Simulation summary

GaLiY2 (space group Fm-3m, no. 225) | isotropic Eliashberg theory in PBEsol | superconducting temperature by isotropic Eliashberg theory: 0.0 K